Crystal & Case & Method & Remark & Result \\
\hline
the gas-phase ligand exchange InF3 + SiCl(CH3)3 → InClF2 + SiF(CH3)3 & - & r2SCAN-D4//ωB97X-D3(BJ) & not checked against measurements & heat of reaction ΔH at 298 K -99.8 kJ mol⁻¹ \\
metathesis reaction CuI + SiH$_2$Cl$_2$ → CuH + SiHCl$_2$I in the gas phase & - & CCSD(T)//ωB97X-D3(BJ) & not checked against measurements & heat of reaction ΔH at 298 K 87.5 kJ mol⁻¹ \\
Ti(CH$_3$)Cl$_3$ + CH$_3$ → Ti(CH$_2$)Cl$_3$ + CH$_4$ (abstraction, gas phase) & - & PBE0-D3(BJ)//ωB97X-D3(BJ) & the same calculation in ωB97M-V missed its lab check on transition metals' reaction enthalpies & heat of reaction ΔH at 298 K -23.3 kJ mol⁻¹ \\
metathesis reaction BBr$_3$ + BCl$_3$ → BBr$_2$Cl + BBrCl$_2$ in the gas phase & - & ωB97M-V//ωB97X-D3(BJ) & not checked against measurements & heat of reaction ΔH at 298 K 0.3 kJ mol⁻¹; ΔG$_r$ at 1 bar and 100 °C -6.6 kJ mol⁻¹; ΔG$_r$ at 1 bar and 200 °C -8.5 kJ mol⁻¹; ΔG$_r$ at 1 bar and 300 °C -10.5 kJ mol⁻¹; ΔG$_r$ at 1 bar and 400 °C -12.4 kJ mol⁻¹ \\
gas-phase abstraction Ru(Me-amd)2(CO)2 + OH → Ru(CH3NC(CH2)NCH3)(Me-amd)(CO)2 + H2O & Me-amd: N,N'-dimethylacetamidinate & PW6B95-D3(BJ)//ωB97X-D3(BJ) & the same calculation in ωB97M-V missed its lab check on transition metals' reaction enthalpies & heat of reaction ΔH at 298 K -94.7 kJ mol⁻¹ \\
gas-phase ligand exchange SiH3N(CH3)2 + Si(CH3)3(N(CH3)2) → SiH2(N(CH3)2)2 + SiH(CH3)3 & - & PBE0-D3(BJ)//ωB97X-D3(BJ) & not checked against measurements & heat of reaction ΔH at 298 K -14.8 kJ mol⁻¹ \\
the gas-phase protolysis NbH3F2 + H2 → NbH4F + HF & - & r2SCAN-D4//ωB97X-D3(BJ) & the same calculation in ωB97M-V missed its lab check on transition metals' reaction enthalpies & heat of reaction ΔH at 298 K 233.9 kJ mol⁻¹ \\
metathesis reaction SiF$_2$(CH$_3$)$_2$ + Al(CH$_3$)$_3$ → SiF(CH$_3$)$_3$ + Al(CH$_3$)$_2$F in the gas phase & - & PBE0-D3(BJ)//ωB97X-D3(BJ) & not checked against measurements & heat of reaction ΔH at 298 K -42.5 kJ mol⁻¹ \\
the gas-phase ligand exchange IrCl(CO)3 + Al(C2H5)3 → Ir(C2H5)(CO)3 + Al(C2H5)2Cl & - & PW6B95-D3(BJ)//ωB97X-D3(BJ) & not checked against measurements & heat of reaction ΔH at 298 K -59.5 kJ mol⁻¹ \\
the gas-phase protolysis BHBr2 + H2 → BH2Br + HBr & - & ωB97M-V//ωB97X-D3(BJ) & - & heat of reaction ΔH at 298 K 63.6 kJ mol⁻¹; ΔG$_r$ at 1 bar and 100 °C 55.2 kJ mol⁻¹; ΔG$_r$ at 1 bar and 200 °C 53.2 kJ mol⁻¹; ΔG$_r$ at 1 bar and 300 °C 51.5 kJ mol⁻¹; ΔG$_r$ at 1 bar and 400 °C 49.9 kJ mol⁻¹ \\
gas-phase reaction Mo(CO)5 + C6H5OH → MoH(OC6H5)(CO)5 & second reactant: a molecular model of a phenolic hydroxyl; surface modeled: an oxidised carbon mask, or a resist & PBE0-D3(BJ)//ωB97X-D3(BJ) & not checked against measurements; the path may end in a higher isomer of the product & heat of reaction ΔH at 298 K 12.2 kJ mol⁻¹ \\
homogeneous gas reaction SiCl(CH$_3$)$_3$ + SiF$_2$ → CH$_3$SiCl(CH$_3$)SiF$_2$CH$_3$ (bond insertion) & - & PBE0-D3(BJ)//ωB97X-D3(BJ) & - & heat of reaction ΔH at 298 K -143.5 kJ mol⁻¹ \\
reaction of ScCl$_3$ with Si$_2$Cl$_6$ to form Sc(SiCl$_3$)Cl$_2$ and SiCl$_4$ in the gas phase & - & PBE0-D3(BJ)//ωB97X-D3(BJ) & not checked against measurements; an atom bridges the metal and another atom in the product & heat of reaction ΔH at 298 K 60.4 kJ mol⁻¹ \\
gas-phase protolysis Ru(Me-amd)2(CO)2 + HCl → Ru(Me-amd)Cl(CO)2 + HMe-amd & HMe-amd: N,N'-dimethylacetamidine, Me-amd: N,N'-dimethylacetamidinate & PBE0-D3(BJ)//ωB97X-D3(BJ) (ωB97X-V for some structures) & the same calculation in ωB97M-V missed its lab check on transition metals' reaction enthalpies & heat of reaction ΔH at 298 K 25.3 kJ mol⁻¹ \\
gas-phase protolytic release of cyclopentadiene from CpRh(butadiene) by PH$_3$, leaving Rh(CH$_2$CHCHCH$_2$)(PH$_2$) & - & ωB97M-V//ωB97X-D3(BJ) & this method missed its lab check on transition metals' reaction enthalpies & heat of reaction ΔH at 298 K 178.0 kJ mol⁻¹; ΔG$_r$ at 1 bar and 100 °C 161.8 kJ mol⁻¹; ΔG$_r$ at 1 bar and 200 °C 157.4 kJ mol⁻¹; ΔG$_r$ at 1 bar and 300 °C 152.9 kJ mol⁻¹; ΔG$_r$ at 1 bar and 400 °C 148.4 kJ mol⁻¹ \\
gas-phase ligand exchange MoO2(acac)2 + SiH2I2 → MoO2(acac)I + SiH2IOC(CH3)(CHC(CH3)(O)) & acac: acetylacetonate & PBE0-D3(BJ)//ωB97X-D3(BJ) & not checked against measurements & heat of reaction ΔH at 298 K 15.0 kJ mol⁻¹ \\
gas-phase protolysis MoHCp(CO)3 + HCl → MoHCl(CO)3 + CpH & - & PW6B95-D3(BJ)//ωB97X-D3(BJ) & the same calculation in ωB97M-V missed its lab check on transition metals' reaction enthalpies & heat of reaction ΔH at 298 K 137.5 kJ mol⁻¹ \\
gas-phase reaction Ru(dmpd)2 + Si(NH2)4 → Ru(dmpd)(NH2) + Si(NH2)3(CH(C(CH2)(CH3))2) & second reactant: a molecular model of an amino group; surface modeled: silicon nitride; dmpd: 2,4-dimethylpentadienyl & PW6B95-D3(BJ)//ωB97X-D3(BJ) & not checked against measurements & heat of reaction ΔH at 298 K 247.2 kJ mol⁻¹ \\
gas-phase abstraction Rh(MeCp)(chd) + NH2 → Rh(cyclo[C(CH2)CHCHCHCH])(chd) + NH3 & chd: 1,3-cyclohexadiene & PW6B95-D3(BJ)//ωB97X-D3(BJ) & the same calculation in ωB97M-V missed its lab check on transition metals' reaction enthalpies & heat of reaction ΔH at 298 K -71.2 kJ mol⁻¹ \\
the gas-phase ligand exchange MoOF4 + Zn(C2H5)2 → MoO(C2H5)F3 + Zn(C2H5)F & - & PBE0-D3(BJ)//ωB97X-D3(BJ) & not checked against measurements & heat of reaction ΔH at 298 K -12.0 kJ mol⁻¹ \\
gas-phase formation of Pt(HCOO)(CH$_3$)(CO)$_2$ and CH$_4$ from Pt(CH$_3$)$_2$(CO)$_2$ and HCOOH by protonolysis & - & ωB97M-V//ωB97X-D3(BJ) & this method missed its lab check on transition metals' reaction enthalpies & heat of reaction ΔH at 298 K -62.0 kJ mol⁻¹; ΔG$_r$ at 1 bar and 100 °C -47.4 kJ mol⁻¹; ΔG$_r$ at 1 bar and 200 °C -43.5 kJ mol⁻¹; ΔG$_r$ at 1 bar and 300 °C -39.7 kJ mol⁻¹; ΔG$_r$ at 1 bar and 400 °C -35.8 kJ mol⁻¹ \\
the gas-phase abstraction Cu(Me-amd) + CH3 → Cu(CH3NC(CH3)NCH2) + CH4 & Me-amd: N,N'-dimethylacetamidinate & PW6B95-D3(BJ)//ωB97X-D3(BJ) & the same calculation in ωB97M-V missed its lab check on transition metals' reaction enthalpies & heat of reaction ΔH at 298 K -118.3 kJ mol⁻¹ \\
gas-phase abstraction Ru(butadiene)(ethylbenzene) + O -> Ru(cyclo[C(CH$_2$CH$_2$)CHCHCHCHCH])(CH$_2$CHCHCH$_2$) + OH & PhEt: ethylbenzene & ωB97M-V//ωB97X-D3(BJ) & this method missed its lab check on transition metals' reaction enthalpies & heat of reaction ΔH at 298 K -7.7 kJ mol⁻¹; ΔG$_r$ at 1 bar and 100 °C -18.2 kJ mol⁻¹; ΔG$_r$ at 1 bar and 200 °C -21.6 kJ mol⁻¹; ΔG$_r$ at 1 bar and 300 °C -25.2 kJ mol⁻¹; ΔG$_r$ at 1 bar and 400 °C -29.0 kJ mol⁻¹ \\
the gas-phase protolysis Ta(CH3)2(OH)Cl2 + H2O → Ta(CH3)(OH)2Cl2 + CH4 & - & PW6B95-D3(BJ)//ωB97X-D3(BJ) & the same calculation in ωB97M-V missed its lab check on transition metals' reaction enthalpies & heat of reaction ΔH at 298 K -148.6 kJ mol⁻¹ \\
gas-phase formation of Ta(CH$_3$CH$_2$O)Br$_4$ and HBr from TaBr$_5$ and CH$_3$CH$_2$OH by protonolysis & - & PW6B95-D3(BJ)//ωB97X-D3(BJ) & the same calculation in ωB97M-V missed its lab check on transition metals' reaction enthalpies & heat of reaction ΔH at 298 K -39.0 kJ mol⁻¹ \\
the gas-phase abstraction W(CH3)6 + OH → W(CH2)(CH3)5 + H2O & - & r2SCAN-D4//ωB97X-D3(BJ) & the same calculation in ωB97M-V missed its lab check on transition metals' reaction enthalpies; a species has a lower, rearranged form & heat of reaction ΔH at 298 K -92.3 kJ mol⁻¹ \\
gas-phase ligand exchange Ir(Me-amd)(CO)2 + Si2H6 → IrH(CO)2 + CH3NC(CH3)N(CH3)SiH2SiH3 & Me-amd: N,N'-dimethylacetamidinate & ωB97M-V//ωB97X-D3(BJ) & not checked against measurements & heat of reaction ΔH at 298 K 115.5 kJ mol⁻¹; ΔG$_r$ at 1 bar and 100 °C 106.7 kJ mol⁻¹; ΔG$_r$ at 1 bar and 200 °C 103.6 kJ mol⁻¹; ΔG$_r$ at 1 bar and 300 °C 100.4 kJ mol⁻¹; ΔG$_r$ at 1 bar and 400 °C 97.0 kJ mol⁻¹ \\
Pt(acac)2 + Cl → Pt(CH$_3$C(O)CHC(CH$_2$)O)(acac) + HCl in the gas phase & acac: acetylacetonate & ωB97M-V//ωB97X-D3(BJ) & this method missed its lab check on transition metals' reaction enthalpies & heat of reaction ΔH at 298 K -35.9 kJ mol⁻¹; ΔG$_r$ at 1 bar and 100 °C -47.3 kJ mol⁻¹; ΔG$_r$ at 1 bar and 200 °C -50.8 kJ mol⁻¹; ΔG$_r$ at 1 bar and 300 °C -54.5 kJ mol⁻¹; ΔG$_r$ at 1 bar and 400 °C -58.2 kJ mol⁻¹ \\